Computed values

According to r2SCAN on HSE06 geometries, the La_Al–H_i pair in sapphire (alumina) (charge 0, spin 1/2, about C1 symmetry, nucleus: O with 4 Al at 1.85 to 1.98 Å and 1 H at 2.08 Å, 2.08 Å from the atom with the most spin) (remark: this charge is never the stable one) has a nuclear quadrupole coupling constant of ¹⁷O of 2.15 MHz and a Voronoi spin population of the atom of 0.046 electrons.
At the r2SCAN on HSE06 geometries level, the Cl_O–La_Zr pair in monoclinic zirconia in P21/c (charge +1, spin 1/2, on the O site with 3 Zr at a mean 2.09 Å, about C1 symmetry, nucleus: O with 3 Zr at 2.22 to 2.32 Å and 1 Cl at 2.35 Å, with the most spin) (remark: this charge is never the stable one) shows a nuclear quadrupole coupling constant of ¹⁷O of -11.5 MHz and a Voronoi spin population of the atom of 0.699 electrons.
At the r2SCAN on HSE06 geometries level, the Ga_Hf–H_i pair in ordered Hf0.5Zr0.5O2 in Pc (polar orthorhombic phase, Hf and Zr in alternate (001) planes, charge -1, spin 1/2, about C1 symmetry, nucleus: O with 1 Ga at 1.87 Å, 1 Hf at 2.08 Å and 1 Zr at 2.13 Å, 1.87 Å from the atom with the most spin) (remark: this charge is never the stable one) shows a nuclear quadrupole coupling constant of ¹⁷O of -3.20 MHz and a Voronoi spin population of the atom of 0.056 electrons.
At the r2SCAN on HSE06 geometries level, N on O's site next to N on O's site in rutile GeO2 in P42/mnm (charge 0, spin 1, about C2h symmetry, nucleus: O with 3 Ge at 1.88 to 1.91 Å, 2.68 Å from the atom with the most spin, mean of 4 alike) shows a nuclear quadrupole coupling constant of ¹⁷O of 7.32 MHz and a Voronoi spin population of the atom of 0.035 electrons.
At the r2SCAN on HSE06 geometries level, the F_O–V_Si pair in zirconium silicate in I41/amd (charge 0, spin 1/2, about Cs symmetry, nucleus: O with 1 O at 1.31 Å and 2 Zr at 2.17 to 2.84 Å, with the most spin, mean of 2 alike) shows a nuclear quadrupole coupling constant of ¹⁷O of -13.8 MHz and a Voronoi spin population of the atom of 0.495 electrons.
At the r2SCAN on HSE06 geometries level, the Nb_Hf–N_i pair in m-hafnium oxide (charge +1, spin 1/2, about C1 symmetry, nucleus: O with 1 Nb at 1.98 Å and 2 Hf at 2.10 to 2.14 Å, 2.9 Å from the atom with the most spin) (remark: this charge is never the stable one; the sign means little, as η is near 1) shows a nuclear quadrupole coupling constant of ¹⁷O of -2.14 MHz.
At the r2SCAN on HSE06 geometries level, the Ga_Si–Zr_Si pair in alpha-quartz silica in P3221 (charge 0, spin 1/2, about C1 symmetry, nucleus: O with 1 Si at 1.61 Å and 1 Ga at 1.80 Å, 2.46 Å from the atom with the most spin) (remark: HSE06, which gave the structure, may spread the hole too far) shows a nuclear quadrupole coupling constant of ¹⁷O of -3.20 MHz and a Voronoi spin population of the atom of 0.213 electrons.
At the r2SCAN on HSE06 geometries level, Mg on C's site next to O on C's site in C in Fd-3m (charge +1, spin 3/2, about Cs symmetry, nucleus: O with 2 C at 1.42 Å and 1 Mg at 1.72 Å, part of the defect, 2.09 Å from the atom with the most spin) (remark: the ground state is unsure) shows a nuclear quadrupole coupling constant of ¹⁷O of -12.4 MHz and a Voronoi spin population of the atom of 0.100 electrons.
At the r2SCAN on HSE06 geometries level, Si on Y's site next to Si on Y's site in cubic Y2O3 in Ia-3 (charge +1, spin 1/2, on the Y site with 6 O at a mean 2.28 Å and the Y site with 6 O at a mean 2.28 Å, about C1 symmetry, nucleus: O with 1 Si at 1.66 Å and 3 Y at 2.56 to 2.81 Å, 2.56 Å from the atom with the most spin) (remark: this charge is never the stable one) shows a nuclear quadrupole coupling constant of ¹⁷O of -3.76 MHz and a Voronoi spin population of the atom of 0.045 electrons.
According to r2SCAN on HSE06 geometries, the point defect Ru_Ti in antiferrodistortive strontium titanate (charge -1, spin 1/2, about C4h symmetry, nucleus: O with 2 Ti at 1.94 to 1.98 Å and 2 Sr at 2.66 to 2.69 Å, 4.26 Å from the atom with the most spin, mean of 4 alike) (remark: some of the distortion may be the host's own) has a nuclear quadrupole coupling constant of ¹⁷O of -0.92 MHz and a Voronoi spin population of the atom of 0.004 electrons.
According to HSE06, the point defect Ge_Hf in hafnium silicate in I41/amd (charge +1, spin 1/2, about C1 symmetry, nucleus: O with 1 Si at 1.57 Å and 1 Hf at 2.08 Å, 2.56 Å from the atom with the most spin) (remark: the sign means little, as η is near 1) has a nuclear quadrupole coupling constant of ¹⁷O of -3.19 MHz and a η of 0.96.
According to r2SCAN on HSE06 geometries, the point defect Mn_Sn in rutile tin dioxide (charge +1, spin 2, about C2v symmetry, nucleus: O with 1 Mn at 2.05 Å and 2 Sn at 2.25 Å, 2.05 Å from the atom with the most spin) has a nuclear quadrupole coupling constant of ¹⁷O of -5.92 MHz and a Voronoi spin population of the atom of 0.593 electrons.
According to r2SCAN on HSE06 geometries, the Ti_Mg–V_Mg pair in periclase (magnesium oxide) (charge +2, spin 1, about C2v symmetry, nucleus: O with 6 Mg at 2.08 to 2.14 Å, 2.94 Å from the atom with the most spin, mean of 2 alike) (remark: HSE06, which gave the structure, may spread the hole too far) has a nuclear quadrupole coupling constant of ¹⁷O of -0.88 MHz and a Voronoi spin population of the atom of 0.041 electrons.